Relaxed structures from a DFT study of Mg at the coincidence interface of Cu(001) with TiN(001)

They can include metastable forms and reference structures, such as a clean host or a free molecule. Learned potentials proposed many of the starting structures, and made any amorphous part.

A slab (Cu104MgN36Ti36), relaxed in r2SCAN with the first 31 atoms held:
177
Lattice="-7.5849 5.0566 0 -5.0566 -7.5849 0 0 0 35.75" pbc="T T F"
Ti -5.434 -5.484 12.796
N -3.381 -5.057 12.801
Ti -8.009 -3.838 12.8
Ti -3.754 -2.96 12.795
Ti -10.541 -2.147 12.797
Ti -6.322 -1.265 12.835
Ti -2.104 -0.383 12.797
N -0.001 -0.001 12.756
Ti -8.89 0.43 12.795
Ti -4.635 1.309 12.8
N -2.529 1.681 12.799
N -9.263 2.527 12.801
Ti -7.211 2.954 12.796
N -5.06 3.374 12.799
N -5.921 -3.395 12.881
N -8.451 -1.667 12.879
N -4.193 -0.863 12.879
N -6.724 0.865 12.881
Cu -6.232 -3.709 14.977
Cu -8.767 -1.352 14.977
Cu -3.877 -1.178 14.977
Cu -6.413 1.179 14.977
Cu -6.346 -6.317 15.24
Cu -1.272 -1.289 15.243
Cu -11.373 -1.241 15.243
Cu -6.299 3.787 15.24
Cu -8.835 -3.83 15.317
Cu -3.756 -3.778 15.316
Cu -8.888 1.248 15.316
Cu -3.809 1.3 15.317
Cu -6.322 -1.265 15.42
N -5.481 -5.48 6.498
N -8.009 -3.792 6.499
N -3.796 -2.951 6.499
N -10.537 -2.108 6.498
N -6.323 -1.266 6.511
N -2.108 -0.424 6.498
N -8.85 0.42 6.499
N -4.637 1.261 6.5
N -7.164 2.949 6.497
Ti -1.691 -2.531 6.649
Ti -10.955 -0.001 6.649
Ti -0.002 -0.002 6.641
Ti -2.531 1.688 6.649
Ti -5.058 3.366 6.649
Ti -5.899 -3.369 6.661
Ti -8.425 -1.69 6.661
Ti -4.22 -0.842 6.662
Ti -6.746 0.837 6.662
N -5.9 -3.369 8.628
N -1.689 -2.529 8.605
N -8.426 -1.688 8.629
N -4.219 -0.843 8.629
N -10.956 -0.002 8.605
N -0.002 -0.001 8.594
N -6.745 0.838 8.629
N -2.53 1.686 8.606
N -5.059 3.368 8.606
Ti -5.478 -5.475 8.656
Ti -8.005 -3.792 8.66
Ti -3.796 -2.948 8.66
Ti -10.532 -2.11 8.656
Ti -6.323 -1.266 8.675
Ti -2.113 -0.422 8.656
Ti -8.85 0.417 8.66
Ti -4.64 1.261 8.66
Ti -7.167 2.944 8.656
Ti -5.904 -3.371 10.73
Ti -1.688 -2.526 10.706
Ti -8.428 -1.686 10.731
Ti -4.217 -0.845 10.731
Ti -10.957 -0.005 10.706
Ti -0.002 -0.001 10.709
Ti -6.742 0.841 10.73
Ti -2.529 1.685 10.707
Ti -5.06 3.369 10.707
N -5.477 -5.478 10.764
N -8.006 -3.792 10.775
N -3.797 -2.949 10.774
N -10.535 -2.111 10.765
N -6.323 -1.265 10.804
N -2.111 -0.42 10.765
N -8.849 0.419 10.774
N -4.639 1.261 10.776
N -7.169 2.947 10.764
Cu -7.554 -5.037 16.999
Cu -5.082 -5.045 16.962
Cu -7.585 -2.555 16.997
Cu -10.101 -2.507 16.962
Cu -5.035 -2.528 16.999
Cu -2.552 -2.499 17.001
Cu -10.095 -0.033 17.002
Cu -7.613 -0.005 16.998
Cu -5.062 0.023 17.001
Cu -2.546 -0.025 16.962
Cu -0.003 -0.002 16.988
Cu -7.564 2.512 16.96
Cu -5.092 2.504 17.001
Cu -6.326 -6.33 18.771
Cu -8.863 -3.799 18.777
Cu -6.315 -3.792 18.788
Cu -3.793 -3.809 18.777
Cu -11.387 -1.265 18.771
Cu -8.849 -1.278 18.788
Cu -6.326 -1.269 18.781
Cu -3.799 -1.258 18.788
Cu -1.261 -1.272 18.771
Cu -8.857 1.274 18.778
Cu -6.337 1.257 18.788
Cu -3.783 1.266 18.777
Cu -6.322 3.796 18.771
Cu -7.588 -5.059 20.573
Cu -5.064 -5.067 20.571
Cu -10.124 -2.53 20.571
Cu -7.59 -2.538 20.576
Cu -5.055 -2.534 20.572
Cu -2.537 -2.532 20.573
Cu -10.115 -0.007 20.571
Cu -7.596 -0.004 20.572
Cu -5.061 0.002 20.565
Cu -2.527 -0.008 20.569
Cu -0.004 -0.004 20.571
Cu -7.586 2.529 20.573
Cu -5.063 2.521 20.569
Cu -6.322 -1.264 22.349
Cu -6.333 -6.328 22.361
Cu -8.858 -3.802 22.354
Cu -6.323 -3.794 22.359
Cu -3.798 -3.796 22.359
Cu -11.384 -1.269 22.357
Cu -8.849 -1.271 22.363
Cu -3.804 -1.263 22.359
Cu -1.272 -1.27 22.357
Cu -8.852 1.261 22.354
Cu -6.323 1.254 22.36
Cu -3.799 1.253 22.355
Cu -6.324 3.782 22.362
Cu -7.603 -5.063 24.142
Cu -5.068 -5.059 24.135
Cu -10.114 -2.538 24.135
Cu -7.578 -2.533 24.142
Cu -2.537 -2.524 24.143
Cu -10.114 -0.001 24.134
Cu -0.01 -0.012 24.135
Cu -7.59 2.511 24.144
Cu -5.064 -2.521 24.155
Cu -7.58 -0.006 24.155
Cu -5.064 -0.006 24.178
Cu -2.546 -0.008 24.157
Cu -5.061 2.508 24.156
Cu -6.322 -6.332 25.914
Cu -8.85 -3.775 25.935
Cu -6.333 -3.822 25.936
Cu -3.805 -3.806 25.916
Cu -11.384 -1.27 25.904
Cu -8.861 -1.267 25.916
Cu -1.247 -1.278 25.936
Cu -8.88 1.264 25.936
Cu -6.32 3.792 25.915
Cu -6.316 -1.27 25.98
Cu -3.8 -1.259 25.98
Cu -6.329 1.245 25.98
Cu -3.81 1.256 25.979
Cu -7.629 -5.069 27.687
Cu -5.124 -5.111 27.698
Cu -5.049 -2.644 27.671
Cu -10.061 -2.487 27.698
Cu -7.555 -2.531 27.688
Cu -2.541 -2.498 27.687
Cu -7.702 -0.022 27.671
Cu -2.425 0.008 27.672
Cu -10.169 0.052 27.699
Cu -7.587 2.485 27.689
Cu -5.077 2.63 27.669
Cu -7.544 4.99 27.696
Mg -5.064 -0.007 28.087
Cu -11.388 -1.272 29.265

A slab (Cu104MgN36Ti36), relaxed in r2SCAN with the first 31 atoms held:
177
Lattice="-7.5849 5.0566 0 -5.0566 -7.5849 0 0 0 35.75" pbc="T T F"
Ti -5.434 -5.484 12.796
N -3.381 -5.057 12.801
Ti -8.009 -3.838 12.8
Ti -3.754 -2.96 12.795
Ti -10.541 -2.147 12.797
Ti -6.322 -1.265 12.835
Ti -2.104 -0.383 12.797
N -0.001 -0.001 12.756
Ti -8.89 0.43 12.795
Ti -4.635 1.309 12.8
N -2.529 1.681 12.799
N -9.263 2.527 12.801
Ti -7.211 2.954 12.796
N -5.06 3.374 12.799
N -5.921 -3.395 12.881
N -8.451 -1.667 12.879
N -4.193 -0.863 12.879
N -6.724 0.865 12.881
Cu -6.232 -3.709 14.977
Cu -8.767 -1.352 14.977
Cu -3.877 -1.178 14.977
Cu -6.413 1.179 14.977
Cu -6.346 -6.317 15.24
Cu -1.272 -1.289 15.243
Cu -11.373 -1.241 15.243
Cu -6.299 3.787 15.24
Cu -8.835 -3.83 15.317
Cu -3.756 -3.778 15.316
Cu -8.888 1.248 15.316
Cu -3.809 1.3 15.317
Cu -6.322 -1.265 15.42
N -5.481 -5.48 6.497
N -8.008 -3.792 6.499
N -3.796 -2.951 6.499
N -10.537 -2.107 6.498
N -6.323 -1.265 6.511
N -2.108 -0.423 6.498
N -8.849 0.42 6.499
N -4.637 1.261 6.5
N -7.164 2.949 6.498
Ti -1.691 -2.53 6.649
Ti -10.954 0 6.649
Ti -0.002 -0.001 6.64
Ti -2.531 1.688 6.649
Ti -5.058 3.367 6.649
Ti -5.899 -3.368 6.661
Ti -8.425 -1.689 6.661
Ti -4.221 -0.842 6.662
Ti -6.746 0.837 6.662
N -5.9 -3.369 8.628
N -1.689 -2.529 8.605
N -8.426 -1.688 8.629
N -4.219 -0.843 8.629
N -10.956 -0.002 8.605
N -0.002 -0.001 8.594
N -6.745 0.839 8.629
N -2.53 1.686 8.606
N -5.059 3.369 8.606
Ti -5.478 -5.475 8.655
Ti -8.005 -3.792 8.66
Ti -3.796 -2.948 8.66
Ti -10.532 -2.11 8.656
Ti -6.323 -1.265 8.675
Ti -2.114 -0.421 8.656
Ti -8.849 0.417 8.66
Ti -4.64 1.262 8.66
Ti -7.167 2.944 8.656
Ti -5.904 -3.371 10.73
Ti -1.688 -2.526 10.706
Ti -8.428 -1.686 10.731
Ti -4.217 -0.844 10.731
Ti -10.957 -0.004 10.707
Ti -0.002 -0.001 10.709
Ti -6.741 0.841 10.73
Ti -2.529 1.685 10.707
Ti -5.06 3.369 10.707
N -5.477 -5.478 10.764
N -8.006 -3.792 10.775
N -3.797 -2.949 10.774
N -10.535 -2.111 10.765
N -6.323 -1.265 10.804
N -2.111 -0.42 10.765
N -8.849 0.419 10.774
N -4.639 1.261 10.776
N -7.169 2.948 10.764
Cu -7.553 -5.033 17
Cu -5.081 -5.041 16.961
Cu -7.583 -2.552 16.999
Cu -10.099 -2.503 16.961
Cu -5.032 -2.524 16.999
Cu -2.55 -2.496 17.002
Cu -10.093 -0.03 17.002
Cu -7.611 -0.001 16.998
Cu -5.061 0.026 17.002
Cu -2.544 -0.022 16.963
Cu -0.001 0.001 16.988
Cu -7.563 2.515 16.962
Cu -5.09 2.508 17.002
Cu -6.322 -6.324 18.77
Cu -8.862 -3.792 18.779
Cu -6.31 -3.785 18.79
Cu -3.79 -3.803 18.776
Cu -11.384 -1.258 18.771
Cu -8.847 -1.271 18.787
Cu -6.322 -1.262 18.782
Cu -3.796 -1.252 18.79
Cu -1.258 -1.263 18.774
Cu -8.853 1.279 18.78
Cu -6.333 1.264 18.79
Cu -3.78 1.272 18.778
Cu -6.317 3.804 18.77
Cu -5.054 -7.577 20.574
Cu -5.057 -5.059 20.574
Cu -7.58 -5.049 20.57
Cu -10.121 -2.518 20.573
Cu -7.588 -2.528 20.573
Cu -5.05 -2.525 20.573
Cu -2.533 -2.524 20.571
Cu -10.112 0.002 20.574
Cu -7.592 0.005 20.573
Cu -5.056 0.011 20.569
Cu -2.521 0.003 20.57
Cu -7.58 2.542 20.571
Cu -5.058 2.532 20.57
Cu -6.319 -1.256 22.347
Cu -6.322 -6.315 22.363
Cu -8.85 -3.789 22.352
Cu -6.319 -3.782 22.357
Cu -3.791 -3.788 22.36
Cu -11.378 -1.256 22.374
Cu -8.847 -1.259 22.364
Cu -3.793 -1.253 22.357
Cu -1.265 -1.259 22.355
Cu -8.846 1.276 22.352
Cu -6.321 1.27 22.357
Cu -3.789 1.271 22.352
Cu -6.318 3.799 22.363
Cu -7.588 -5.047 24.146
Cu -5.063 -5.04 24.146
Cu -10.104 -2.528 24.147
Cu -7.578 -2.52 24.146
Cu -5.055 -2.512 24.148
Cu -2.529 -2.516 24.146
Cu -10.102 0.016 24.146
Cu -7.578 0.007 24.148
Cu -2.533 0.009 24.15
Cu -0.007 0 24.147
Cu -7.583 2.532 24.147
Cu -5.055 2.528 24.149
Cu -5.057 0.009 24.151
Cu -6.32 -6.31 25.938
Cu -8.846 -3.785 25.945
Cu -6.32 -3.78 25.946
Cu -3.79 -3.784 25.938
Cu -11.376 -1.254 25.902
Cu -8.847 -1.257 25.939
Cu -1.265 -1.258 25.945
Cu -8.845 1.276 25.946
Cu -6.319 3.802 25.937
Cu -6.319 -1.256 25.954
Cu -3.791 -1.254 25.954
Cu -6.322 1.272 25.954
Cu -3.79 1.275 25.953
Cu -7.579 -5.047 27.687
Cu -5.065 -5.037 27.691
Cu -10.102 -2.529 27.691
Cu -7.587 -2.519 27.688
Cu -5.053 -2.524 27.688
Cu -2.527 -2.523 27.687
Cu -10.103 0.019 27.692
Cu -7.589 0.009 27.687
Cu -5.055 0.01 27.682
Cu -2.521 0.009 27.688
Cu -0.008 -0.001 27.689
Cu -7.583 2.542 27.688
Cu -5.056 2.542 27.686
Mg -11.379 -1.258 29.566

A slab (Cu105MgN36Ti36), relaxed in r2SCAN with the first 31 atoms held:
178
Lattice="-7.5849 5.0566 0 -5.0566 -7.5849 0 0 0 35.75" pbc="T T F"
Ti -5.434 -5.484 12.796
N -3.381 -5.057 12.801
Ti -8.009 -3.838 12.8
Ti -3.754 -2.96 12.795
Ti -10.541 -2.147 12.797
Ti -6.322 -1.265 12.835
Ti -2.104 -0.383 12.797
N -0.001 -0.001 12.756
Ti -8.89 0.43 12.795
Ti -4.635 1.309 12.8
N -2.529 1.681 12.799
N -9.263 2.527 12.801
Ti -7.211 2.954 12.796
N -5.06 3.374 12.799
N -5.921 -3.395 12.881
N -8.451 -1.667 12.879
N -4.193 -0.863 12.879
N -6.724 0.865 12.881
Cu -6.232 -3.709 14.977
Cu -8.767 -1.352 14.977
Cu -3.877 -1.178 14.977
Cu -6.413 1.179 14.977
Cu -6.346 -6.317 15.24
Cu -1.272 -1.289 15.243
Cu -11.373 -1.241 15.243
Cu -6.299 3.787 15.24
Cu -8.835 -3.83 15.317
Cu -3.756 -3.778 15.316
Cu -8.888 1.248 15.316
Cu -3.809 1.3 15.317
Cu -6.322 -1.265 15.42
Mg -7.162 2.93 4.332
N -5.481 -5.479 6.503
N -8.008 -3.791 6.505
N -3.797 -2.95 6.505
N -10.527 -2.091 6.514
N -6.323 -1.266 6.516
N -2.124 -0.412 6.514
N -8.86 0.406 6.516
N -4.621 1.252 6.517
N -7.165 2.95 6.486
Ti -5.068 -7.545 6.612
Ti -10.071 -4.209 6.62
Ti -1.735 -2.536 6.62
Ti -6.739 0.798 6.631
Ti -5.9 -3.367 6.661
Ti -8.433 -1.682 6.663
Ti -4.215 -0.831 6.663
Ti -10.945 -0.007 6.65
Ti -2.538 1.678 6.651
N -5.9 -3.369 8.627
N -1.691 -2.529 8.6
N -8.427 -1.686 8.631
N -4.219 -0.841 8.631
N -10.956 -0.002 8.607
N -0.003 0.003 8.589
N -6.745 0.838 8.622
N -2.53 1.685 8.609
Ti -7.167 2.947 8.593
N -5.057 3.369 8.6
Ti -5.478 -5.477 8.657
Ti -8.007 -3.792 8.662
Ti -3.795 -2.947 8.662
Ti -10.541 -2.122 8.657
Ti -6.323 -1.263 8.676
Ti -2.101 -0.429 8.657
Ti -8.842 0.431 8.662
Ti -4.653 1.271 8.661
Ti -5.903 -3.37 10.731
Ti -1.687 -2.525 10.707
Ti -8.428 -1.685 10.733
Ti -4.218 -0.843 10.733
Ti -10.956 -0.005 10.709
Ti -0.002 -0.004 10.709
Ti -6.743 0.844 10.732
Ti -2.529 1.685 10.709
Ti -5.063 3.369 10.709
N -5.476 -5.479 10.763
N -8.007 -3.791 10.774
N -3.795 -2.949 10.772
N -10.535 -2.11 10.765
N -6.323 -1.263 10.803
N -2.111 -0.419 10.765
N -8.849 0.419 10.773
N -4.639 1.262 10.775
N -7.169 2.947 10.76
Cu -7.553 -5.035 16.999
Cu -5.081 -5.042 16.962
Cu -7.584 -2.553 16.998
Cu -10.1 -2.505 16.962
Cu -5.033 -2.525 16.999
Cu -2.551 -2.496 17.001
Cu -10.093 -0.031 17.002
Cu -7.611 -0.002 16.998
Cu -5.061 0.025 17.001
Cu -2.545 -0.023 16.963
Cu -0.002 -0.001 16.988
Cu -7.563 2.514 16.961
Cu -5.09 2.506 17.002
Cu -6.324 -6.325 18.77
Cu -8.861 -3.795 18.777
Cu -6.312 -3.787 18.788
Cu -3.791 -3.804 18.777
Cu -11.385 -1.261 18.768
Cu -8.846 -1.274 18.788
Cu -6.323 -1.264 18.783
Cu -3.797 -1.253 18.79
Cu -1.26 -1.267 18.772
Cu -8.854 1.278 18.778
Cu -6.334 1.261 18.79
Cu -3.781 1.27 18.779
Cu -6.319 3.8 18.771
Cu -5.056 -7.581 20.569
Cu -7.582 -5.052 20.573
Cu -5.058 -5.062 20.569
Cu -10.122 -2.522 20.569
Cu -7.588 -2.532 20.576
Cu -5.052 -2.53 20.573
Cu -2.533 -2.527 20.573
Cu -10.113 -0.002 20.569
Cu -7.595 0.002 20.573
Cu -5.058 0.008 20.57
Cu -2.521 -0.001 20.57
Cu -7.583 2.537 20.573
Cu -5.06 2.53 20.57
Cu -6.323 -1.261 22.345
Cu -6.319 -6.319 22.364
Cu -8.855 -3.789 22.355
Cu -6.318 -3.791 22.359
Cu -3.792 -3.797 22.361
Cu -11.38 -1.261 22.364
Cu -8.853 -1.264 22.365
Cu -3.794 -1.26 22.355
Cu -1.262 -1.261 22.357
Cu -8.853 1.269 22.355
Cu -6.324 1.268 22.355
Cu -3.789 1.267 22.351
Cu -6.321 3.799 22.363
Cu -7.59 -5.05 24.145
Cu -7.581 -2.527 24.145
Cu -5.057 -2.521 24.142
Cu -2.528 -2.522 24.145
Cu -7.584 0.002 24.142
Cu -5.059 0.004 24.141
Cu -2.531 0.003 24.144
Cu -7.588 2.528 24.147
Cu -5.057 2.528 24.143
Cu -5.059 -5.052 24.155
Cu -10.113 -2.527 24.156
Cu -10.111 0.005 24.154
Cu -0.002 0.002 24.156
Cu -6.324 -6.315 25.942
Cu -8.855 -3.784 25.946
Cu -6.317 -3.792 25.946
Cu -3.793 -3.788 25.943
Cu -11.378 -1.26 25.939
Cu -8.848 -1.263 25.943
Cu -6.32 -1.261 25.938
Cu -3.793 -1.257 25.939
Cu -1.261 -1.257 25.945
Cu -8.855 1.263 25.946
Cu -6.324 1.265 25.939
Cu -3.794 1.269 25.938
Cu -6.321 3.795 25.943
Cu -7.6 -5.05 27.675
Cu -5.085 -5.028 27.706
Cu -10.089 -2.549 27.707
Cu -7.572 -2.527 27.676
Cu -5.052 -2.513 27.675
Cu -2.527 -2.51 27.676
Cu -10.091 0.03 27.707
Cu -7.576 -0.001 27.676
Cu -5.058 0.004 27.673
Cu -2.539 0.008 27.676
Cu -0.026 -0.023 27.704
Cu -7.588 2.519 27.677
Cu -5.063 2.521 27.674
Cu -11.382 -1.261 29.241

A slab (Cu104MgN36Ti36), relaxed in r2SCAN with the first 31 atoms held:
177
Lattice="-7.5849 5.0566 0 -5.0566 -7.5849 0 0 0 35.75" pbc="T T F"
Ti -5.434 -5.484 12.796
N -3.381 -5.057 12.801
Ti -8.009 -3.838 12.8
Ti -3.754 -2.96 12.795
Ti -10.541 -2.147 12.797
Ti -6.322 -1.265 12.835
Ti -2.104 -0.383 12.797
N -0.001 -0.001 12.756
Ti -8.89 0.43 12.795
Ti -4.635 1.309 12.8
N -2.529 1.681 12.799
N -9.263 2.527 12.801
Ti -7.211 2.954 12.796
N -5.06 3.374 12.799
N -5.921 -3.395 12.881
N -8.451 -1.667 12.879
N -4.193 -0.863 12.879
N -6.724 0.865 12.881
Cu -6.232 -3.709 14.977
Cu -8.767 -1.352 14.977
Cu -3.877 -1.178 14.977
Cu -6.413 1.179 14.977
Cu -6.346 -6.317 15.24
Cu -1.272 -1.289 15.243
Cu -11.373 -1.241 15.243
Cu -6.299 3.787 15.24
Cu -8.835 -3.83 15.317
Cu -3.756 -3.778 15.316
Cu -8.888 1.248 15.316
Cu -3.809 1.3 15.317
Cu -6.322 -1.265 15.42
N -5.481 -5.48 6.498
N -8.009 -3.792 6.499
N -3.796 -2.951 6.499
N -10.537 -2.108 6.498
N -6.323 -1.266 6.511
N -2.108 -0.424 6.498
N -8.849 0.42 6.499
N -4.637 1.261 6.5
N -7.165 2.949 6.498
Ti -1.691 -2.531 6.649
Ti -10.954 -0.001 6.649
Ti -0.002 -0.002 6.641
Ti -2.531 1.688 6.649
Ti -5.058 3.366 6.649
Ti -5.899 -3.369 6.661
Ti -8.425 -1.69 6.661
Ti -4.22 -0.842 6.662
Ti -6.746 0.837 6.662
N -5.9 -3.369 8.628
N -1.689 -2.529 8.605
N -8.426 -1.688 8.629
N -4.219 -0.843 8.629
N -10.956 -0.002 8.605
N -0.002 -0.001 8.594
N -6.745 0.838 8.629
N -2.529 1.686 8.606
N -5.059 3.368 8.606
Ti -5.478 -5.475 8.655
Ti -8.005 -3.792 8.66
Ti -3.796 -2.948 8.66
Ti -10.532 -2.11 8.656
Ti -6.323 -1.266 8.675
Ti -2.113 -0.422 8.656
Ti -8.849 0.417 8.66
Ti -4.64 1.261 8.66
Ti -7.167 2.944 8.656
Ti -5.904 -3.371 10.73
Ti -1.688 -2.526 10.706
Ti -8.428 -1.686 10.731
Ti -4.217 -0.844 10.731
Ti -10.957 -0.005 10.707
Ti -0.002 -0.001 10.709
Ti -6.742 0.841 10.73
Ti -2.529 1.685 10.708
Ti -5.06 3.369 10.707
N -5.477 -5.478 10.764
N -8.006 -3.792 10.775
N -3.797 -2.949 10.774
N -10.535 -2.111 10.765
N -6.323 -1.265 10.804
N -2.111 -0.42 10.765
N -8.849 0.419 10.774
N -4.639 1.261 10.776
N -7.169 2.947 10.764
Cu -7.554 -5.036 17
Cu -5.082 -5.043 16.961
Cu -7.584 -2.554 16.998
Cu -10.1 -2.507 16.962
Cu -5.033 -2.527 16.999
Cu -2.552 -2.497 17.002
Cu -10.094 -0.032 17.001
Cu -7.612 -0.004 16.998
Cu -5.061 0.024 17.001
Cu -2.544 -0.024 16.963
Cu -0.002 -0.001 16.988
Cu -7.563 2.513 16.96
Cu -5.09 2.505 17.002
Cu -6.324 -6.328 18.773
Cu -8.861 -3.797 18.778
Cu -6.313 -3.792 18.788
Cu -3.792 -3.807 18.777
Cu -11.387 -1.262 18.768
Cu -8.847 -1.276 18.786
Cu -6.323 -1.267 18.781
Cu -3.797 -1.254 18.791
Cu -1.259 -1.267 18.771
Cu -8.854 1.276 18.776
Cu -6.334 1.259 18.788
Cu -3.779 1.267 18.778
Cu -6.32 3.798 18.77
Cu -7.581 -5.056 20.578
Cu -5.06 -5.067 20.576
Cu -10.124 -2.523 20.565
Cu -7.588 -2.534 20.573
Cu -5.054 -2.535 20.568
Cu -2.532 -2.529 20.567
Cu -10.112 -0.006 20.568
Cu -7.595 -0.002 20.572
Cu -5.059 0.005 20.569
Cu -2.52 -0.002 20.576
Cu -0.001 0.001 20.575
Cu -7.584 2.533 20.571
Cu -5.059 2.524 20.565
Cu -8.86 -3.787 22.346
Cu -6.322 -1.263 22.345
Cu -3.802 -1.27 22.348
Cu -6.32 -6.323 22.388
Cu -6.319 -3.788 22.359
Cu -3.785 -3.793 22.353
Cu -11.374 -1.266 22.366
Cu -8.85 -1.27 22.365
Cu -1.265 -1.272 22.358
Cu -8.854 1.263 22.354
Cu -6.327 1.264 22.356
Cu -3.796 1.264 22.351
Cu -6.315 3.786 22.355
Cu -7.615 -5.033 24.135
Cu -5.038 -5.03 24.14
Cu -7.585 -0.004 24.142
Cu -5.064 0.006 24.147
Cu -2.553 -0.025 24.131
Cu -7.564 5.029 24.141
Cu -10.1 -2.538 24.162
Cu -7.575 -2.528 24.152
Cu -5.053 -2.515 24.153
Cu -2.535 -2.537 24.156
Cu -10.105 -0.005 24.156
Cu -7.596 2.517 24.151
Cu -5.07 2.527 24.153
Cu -6.309 -1.239 25.95
Cu -6.353 1.27 25.948
Mg -6.321 -6.322 25.999
Cu -8.848 -3.801 25.971
Cu -3.807 -3.803 25.967
Cu -6.316 -3.747 25.98
Cu -11.323 -1.265 25.96
Cu -8.821 -1.283 25.954
Cu -1.263 -1.317 25.978
Cu -3.782 -1.249 25.962
Cu -8.869 1.227 25.955
Cu -3.847 1.267 25.972
Cu -6.333 3.802 25.966
Cu -10.063 -2.556 27.736
Cu -7.557 -2.515 27.71
Cu -5.046 -2.474 27.703
Cu -2.536 -2.55 27.704
Cu -10.074 0.009 27.736
Cu -7.579 -0.014 27.703
Cu -5.083 0.023 27.706
Cu -7.608 2.477 27.709
Cu -5.101 2.527 27.704
Cu -7.646 -5.026 27.77
Cu -5.061 -4.967 27.804
Cu -2.577 -0.04 27.772
Cu -7.582 4.963 27.798
Cu -11.361 -1.273 29.278
